DFT results

PaLi2RbBr8 (C2/m) was studied in r2SCAN with spin–orbit coupling, where its spin-orbit-induced spin splitting in the valence band equals 0.00 meV, its spin-splitting parameter α of the valence band equals 0.00 eV Å, its spin splitting Δ_CB equals 0.00 meV and its CB spin-splitting coefficient α equals 0.00 eV Å.